Calculations on Ca2PoTe (P4/mmm) with PBEsol yield a highest zone-centre vibration of the computed cell of 169.7 cm⁻¹ and an energy of mixing from CaPo and CaTe in the Fm-3m structure of 5.917 meV/atom.
Calculations on AgPt3 (Cmmm) with PET-MAD-S 1.6 (machine-learned potential) yield a highest zone-centre vibration of the computed cell of 217.2 cm⁻¹.
With HSE06, we obtain for Te2SeSO8 (Cm) a highest zone-centre vibration of the computed cell of 1003 cm⁻¹.
Calculations on θ-MnN (I4/mmm) (+0.8% biaxial strain in the (001) plane) with MACE-MPA-0 (machine-learned potential) yield a highest zone-centre vibration of the computed cell of 323.4 cm⁻¹, an energy relative to the unstrained cell of 0.701 meV/atom and a mean in-plane stress, positive in tension of 1.564 GPa.
Calculations on strontium disulfide (C2/c) (on the lattice of CaS2) with PBEsol yield a highest zone-centre vibration of the computed cell of 431.2 cm⁻¹.
Calculations on CsKAg2ZrS4 (P2) with r2SCAN yield a highest zone-centre vibration of the computed cell of 371.2 cm⁻¹ and an energy of mixing from K2Ag2ZrS4 and Cs2Ag2ZrS4 in the C222 structure of 3.206 meV/atom.
Calculations on In2MgS2Te2 (C2) with r2SCAN yield a highest zone-centre vibration of the computed cell of 317.4 cm⁻¹.
With PET-OMat-S (machine-learned potential), we obtain for SnCrGe (I4mm) a highest zone-centre vibration of the computed cell of 269.3 cm⁻¹ and an energy of mixing from CrSn2 and CrGe2 in the I4/mmm structure of 9.126 meV/atom.
With r2SCAN, we obtain for Pb3SnS3Se (Pmmm) a highest zone-centre vibration of the computed cell of 205.1 cm⁻¹.
With r2SCAN, we obtain for Cd3MgSeTe3 (C2) (on the lattice of MgMn3SeTe3) (remark: doubtful) a highest zone-centre vibration of the computed cell of 301.9 cm⁻¹.
With r2SCAN, we obtain for InSc3Cd2O8 (R-3m) a highest zone-centre vibration of the computed cell of 627.6 cm⁻¹ and an energy of mixing from CdIn2O4 and CdSc2O4 in the Fd-3m structure of 16.99 meV/atom.
Calculations on gamma-H4NBr (P4/nmm) with SevenNet-l3i5+D3(BJ) (machine-learned potential) yield a highest zone-centre vibration of the computed cell of 3135 cm⁻¹.
Calculations on molybdenum triselenide (Im-3) with PET-OMAD-S (machine-learned potential) yield a highest zone-centre vibration of the computed cell of 255.3 cm⁻¹.
With HSE06, we obtain for SbGa3Se4TeS (Cm) a highest zone-centre vibration of the computed cell of 328.9 cm⁻¹.
With MACE-MPA-0 (machine-learned potential), we obtain for LaScSe2O2 (Aea2) a highest zone-centre vibration of the computed cell of 507.8 cm⁻¹.
Calculations on ZnCd3Te4 (Pmm2) with HSE06 yield a highest zone-centre vibration of the computed cell of 168.9 cm⁻¹.
Calculations on Nb2YKCs2O8 (P3m1) with r2SCAN yield a highest zone-centre vibration of the computed cell of 891.0 cm⁻¹.
Calculations on NbRb2SeBr4Cl (I4mm) with r²SCAN+D3(BJ)-ATM yield a highest zone-centre vibration of the computed cell of 347.2 cm⁻¹ and an energy of mixing from Rb2NbSeCl5 and Rb2NbSeBr5 in the I4mm structure of 6.676 meV/atom.
With PET-MAD-S 1.6 (machine-learned potential), we obtain for HfZrPd4 (Cmmm) a highest zone-centre vibration of the computed cell of 204.3 cm⁻¹ and an energy of mixing from HfPd2 and ZrPd2 in the I4/mmm structure of 1.644 meV/atom.
Calculations on CaSr3S4 (Cmmm) with r2SCAN yield a highest zone-centre vibration of the computed cell of 263.8 cm⁻¹.
With HSE06, we obtain for ZnTe (I4/m) a highest zone-centre vibration of the computed cell of 205.5 cm⁻¹.
With r2SCAN, we obtain for tin disulfide (I-42d) a highest zone-centre vibration of the computed cell of 357.2 cm⁻¹.
With LDA, we obtain for SnPbSTe (P2/m) a highest zone-centre vibration of the computed cell of 181.5 cm⁻¹.
Calculations on L10 FeCo (P4/mmm) with MEAM (force field) yield a highest zone-centre vibration of the computed cell of 277.8 cm⁻¹.
Calculations on Cs2PtSTe (Imm2) with PBEsol yield a highest zone-centre vibration of the computed cell of 301.3 cm⁻¹.
Calculations on Cs2Ag2Si3C (Pmm2) with r²SCAN+D3(BJ) yield a highest zone-centre vibration of the computed cell of 1209 cm⁻¹.
With LDA, we obtain for Y3AlN (Pm-3m) a highest zone-centre vibration of the computed cell of 442.4 cm⁻¹, a Poisson's ratio (Hill average) of 0.204, a longitudinal speed of sound in a polycrystal of 6.338 km/s, a transverse speed of sound in a polycrystal of 3.865 km/s and an elastic Debye temperature of 464.5 K.
With r2SCAN, we obtain for SrAlInSnO6 (R3) a highest zone-centre vibration of the computed cell of 686.9 cm⁻¹ and an energy of mixing from SrIn2SnO6 and SrAl2SnO6 in the R3 structure of -2.172 meV/atom.
Calculations on YLuGe2O7 (C2) with r²SCAN+D3(BJ) (remark: doubtful: the cells may differ in a second way, such as a distortion that only some of them made, so their differences needn't come from the stated change) yield a highest zone-centre vibration of the computed cell of 947.0 cm⁻¹.
Calculations on Hg3ZnS4 (Amm2) with PET-OMAD-S (machine-learned potential) yield a highest zone-centre vibration of the computed cell of 309.2 cm⁻¹ and an energy of mixing from ZnS and HgS in the P42/mnm structure of 19.81 meV/atom.
With r2SCAN, we obtain for Cs4PI (C2/m) a highest zone-centre vibration of the computed cell of 176.8 cm⁻¹.
With PET-MAD-S 1.6 (machine-learned potential), we obtain for Zn2RhSc2La (I4mm) a highest zone-centre vibration of the computed cell of 237.8 cm⁻¹.